When La on Hf's site next to N on O's site in HfZrO4 (Pc) (polar orthorhombic phase, Hf and Zr in alternate (001) planes, charge +1, spin 1/2, on the O site with 2 Hf and 2 Zr at a mean 2.19 Å, about C1 symmetry, nucleus: N with 1 O at 1.36 Å, 1 Hf at 2.15 Å, 1 Zr at 2.15 Å and 1 La at 2.64 Å, part of the defect and with the most spin) is calculated with HSE06 (remark: this charge is never the stable one), the integrated p spin density inside the atomic PAW sphere is 0.448 electrons.
We ran binary-encounter-Bethe (BEB) theory on G0W0 levels//ωB97X-D3(BJ) on gaseous InF(OH)2 (name: fluorodihydroxoindium) (remark: not checked against measurements) and found that its total electron ionization cross section at 100 eV is 9.28 Å², its total electron ionization cross section at 200 eV is 8.27 Å², its total electron ionization cross section at 500 eV is 5.38 Å² and its total electron ionization cross section at 1000 eV is 3.41 Å².
When ZnO (P63mc) with Nb on 1.39% of the Zn sites (5.9×10²⁰ cm⁻³) (periodic array of neutral dopants, at the undoped r2SCAN lattice, site symmetry m, no spin-orbit coupling) is calculated with LAK on r2SCAN geometries (remark: not checked against measurements; another form is close in energy, and other methods may prefer it), the centre energy of the second-lowest majority-spin Nb d band in the conduction band relative to Ev is 2.80 eV, the second-lowest majority-spin Nb d conduction-band level bottom above the VBM is 2.79 eV, the E_top of the second-lowest majority-spin Nb d conduction-band level − E_VBM is 2.81 eV, the occupation of the second-lowest Nb-d state within the conduction band (majority-spin channel) is 3 % and the fraction on the niobium atom of the second-lowest majority-spin Nb d level in the conduction band is 75 %.
When a hydrogen interstitial defect neighboring a hydrogen interstitial defect in C-type Y2O3 (charge 0, C1 symmetry, local vibrational mode: the 2nd highest of 6) is calculated with PBEsol at r2SCAN's lattice (remark: the structure may be metastable in r2SCAN), the wave number within the harmonic approximation is 1179 1/cm.